Formula & Symmetry & Case & Theory & Result \\
\hline
CoPt2 & Cmcm & (001)-oriented surface, 5.7-Å-thick slab & PBEsol & electronic density of states near the Fermi level (within about 0.2 eV) 1.374 states/eV per atom; spin polarisation in the vicinity of the Fermi level -44.69 %; largest on-site spin moment 2.076 Bohr magnetons \\
Ba2IrO6 & Fm-3m & (110)-oriented surface, 5.7-Å-thick slab & PBEsol & electronic density of states near the Fermi level (within about 0.2 eV) 0.782 states/eV per atom \\
ZrTiSn & I4/mmm & (100)-oriented surface, 4.0-Å-thick slab & r2SCAN & electronic density of states near the Fermi level (within about 0.2 eV) 1.040 states/eV per atom; spin polarisation in the vicinity of the Fermi level 27.77 % \\
Ir2CoAl & P3m1 & - & LDA & electronic density of states near the Fermi level (within about 0.2 eV) 1.092 states/eV per atom; mean Fermi velocity ⟨vF⟩ 2.732 10⁵ m/s; spin polarisation in the vicinity of the Fermi level -0.31 %; largest on-site spin moment 0.589 Bohr magnetons \\
Zr6CuTe2 & P-62m & (10-10)-oriented surface, 13.1-Å-thick slab & PBEsol & electronic density of states near the Fermi level (within about 0.2 eV) 1.185 states/eV per atom \\
Ti3TaC2N2 & R-3m & (11-20)-oriented surface, 6.1-Å-thick slab & HSE06 & electronic density of states near the Fermi level (within about 0.2 eV) 0.382 states/eV per atom \\
Zr5FePt2 & Pbam & (100) surface, 3.6 Å film & PBEsol & electronic density of states near the Fermi level (within about 0.2 eV) 0.954 states/eV per atom \\
Nb6VPt & I4/mmm & (100)-oriented surface, 6.8-Å-thick slab & r2SCAN & electronic density of states near the Fermi level (within about 0.2 eV) 1.129 states/eV per atom \\
Co3NiAl3 & R3m & (11-20)-oriented surface, 4.0-Å-thick slab & r2SCAN & electronic density of states near the Fermi level (within about 0.2 eV) 0.573 states/eV per atom; spin polarisation in the vicinity of the Fermi level -22.48 %; largest on-site spin moment 1.971 Bohr magnetons \\
NbCu2 & I4/mmm & (110) surface, 9.6 Å film & r2SCAN & electronic density of states near the Fermi level (within about 0.2 eV) 0.716 states/eV per atom \\
ScZrPSe & R3m & (11-20)-oriented surface, 9.2-Å-thick slab & r2SCAN+rVV10 & electronic density of states near the Fermi level (within about 0.2 eV) 0.577 states/eV per atom \\
ZnAl3 & P4/mmm & (110) surface, 6.0 Å film & rMS-RPBEl & electronic density of states near the Fermi level (within about 0.2 eV) 0.499 states/eV per atom \\
Zr3N & R-3c & (11-20)-oriented surface, 14.0-Å-thick slab & r2SCAN+D3(BJ)-ATM & electronic density of states near the Fermi level (within about 0.2 eV) 0.766 states/eV per atom \\
Ta8Nb & I4/mmm & (110) surface, 7.0 Å film & HSE06 & electronic density of states near the Fermi level (within about 0.2 eV) 1.042 states/eV per atom \\
EuIn4 & C2/m & (100)-oriented surface, 11.1-Å-thick slab & r2SCAN & electronic density of states near the Fermi level (within about 0.2 eV) 0.439 states/eV per atom; spin polarisation in the vicinity of the Fermi level 11.76 %; largest on-site spin moment 6.948 Bohr magnetons \\
Ta3Mo & Pmma & (100)-oriented surface, 9.2-Å-thick slab & vdW-DF-cx & electronic density of states near the Fermi level (within about 0.2 eV) 1.060 states/eV per atom \\